Calculated properties

rev-vdW-DF2 run on CH3OH* + F* → CH3O* + HF* on Ir(111) predosed to 11.6 F per nm², 1.03 nm² cell (remark: this method missed its lab check on clean surfaces' barriers; only an estimate, as no saddle converged) finished: activation energy Ea (reference: reactants adsorbed separately) = 0.49 eV, ΔΔE_TS (covered − clean, each vs. gas phase) = -0.85 eV
DFT-PBEsol run on a-SiO2 with 4.1 surface OH sites per nm², band of the antisymmetric deformation of CH3 bonded to N (4 modes per cell) at the reacting site after the step O-H* + O-Hf(C5H5)(NMe2)2* → (O)2Hf(C5H5)(NMe2)* + HNMe2 (earlier: HfCp(NMe2)3 binds at O-H and loses NMe2 as HNMe2), 1.5 nm² cell (remark: such values missed their lab check in r2SCAN+rVV10; one small patch, and a learned potential made the glass; the product may have lower forms) finished: intensity-weighted average harmonic wavenumber = 1419 cm^-1
PBEsol on rescaled r2SCAN geometries (VASP) run on GaP in F-43m, P vacancy at the coherent twin boundary on (111), a rotation twin, charge +1, relative to its site in the bulk on the polar fault's lower-energy side (remark: not checked against measurements; uncertain by about 0.005 eV from the potential step across the fault) finished: E_site at d = 1.2 Å from the fault center (cation-face side, hexagonal layer) = -0.018 eV, relative defect energy ΔE at a cubic (k) site 2.0 Å from the fault mid-plane towards the anion-polar face = -0.047 eV
LAK on r2SCAN geometries run on amorphous In-Ga-Zn oxide (In:Ga:Zn = 2:1:1), O atom (bonded to 3 In at 2.05 to 2.11 Å), defect-free, quenched sample 3 (remark: such values missed their lab check; a learned potential made the glass) finished: C_Q(¹⁷O) = 4.91 MHz
LAK on r2SCAN geometries run on amorphous InGaZnO4 of low density (4.75 g/cm³), Zn atom (bonded to 4 O; 3.05 Å from the defect) at interstitial H (charge -1; as a hydroxyl; nearest metals Zn at 2.5 Å, In at 2.6 Å, Zn at 2.6 Å, In at 3.0 Å and Zn at 3.0 Å) (remark: such values missed their lab check; a learned potential made the glass; it may ionize in a larger cell; metals trap two of the electrons, and in HSE06 such forms are almost never as stable as charge +1) finished: C_Q (e²qQ/h) of ⁶⁷Zn = -22.4 MHz
ωB97M-V//ωB97X-D3(BJ) run on ion-pair production in the gas phase (e + Ru(CO)2(PH3) → CO⁺ + Ru(CO)(PH3)⁻ + e) (remark: not checked against measurements) finished: thermodynamic energy threshold E_thr at 0 K = 15.05 eV
r2SCAN+rVV10 run on WF6 adsorbed on fluorinated β-Ga2O3(010), with 2.9 terminal F and 8.7 bridging F per nm², coverage 0.73 per nm², intact (remark: not checked against measurements; the surface is metastable, as it has a lower form) finished: adsorption energy (negative if bound) = -1.10 eV
DFT-HSE06 run on interstitial O2 molecule in amorphous In-Ga-Zn oxide (In:Ga:Zn = 1:4:1), at a site beside a void where it rests at charge 0 as a triplet O2 molecule, with O bonded to no metal, and O bonded to no metal (remark: a learned potential made the glass; not checked against measurements, and a related check on crystals missed; one site in one model) finished: defect correlation energy U_eff = 0.46 eV
r2SCAN+rVV10 run on (Ca, Hf)-codoped w-GaN with Ca on 16.7% and Hf on 16.7% of cation sites, (0001) film at -2% biaxial strain, one quasi-random Ga32Ca8Hf8N48 cell, single domain (remark: this method missed its lab check) finished: effective d33 of a film clamped by its substrate, along the film normal = 3.34 pm/V
LAK on r2SCAN geometries run on amorphous phase of In-Ga-Zn-O with 1:3:2 cation stoichiometry, In atom (bonded to 6 O; 3.35 Å from the defect) at interstitial H (charge -1; as a hydroxyl; nearest metals Zn at 2.6 Å, Ga at 2.6 Å, Ga at 2.7 Å, In at 3.3 Å and In at 3.3 Å) (remark: such values missed their lab check, which had only other elements; a learned potential made the glass; metals trap two of the electrons, and in HSE06 such forms are almost never as stable as charge +1) finished: ¹¹⁵In NMR quadrupolar coupling parameter C_Q = 301 MHz
HSE06 on r2SCAN geometries run on amorphous indium-gallium oxide (1:1 In:Ga), Ga atom (bonded to 4 O; 4.00 Å from the defect) at an O vacancy holding two H (charge 0; as two H on metals; the missing O was bonded to 2 In and 1 Ga; nearest metals Ga at 1.9 Å, In at 2.1 Å, In at 2.2 Å, Ga at 3.6 Å and In at 3.7 Å) (remark: such values missed their lab check; a learned potential made the glass) finished: ⁷¹Ga quadrupolar coupling constant C_Q = -10.4 MHz
CCSD(T)//ωB97X-D3(BJ) run on gas-phase dissociation Te(SiMe3) → Te + SiMe3 (remark: not checked against measurements) finished: 0 K bond dissociation energy = 2.84 eV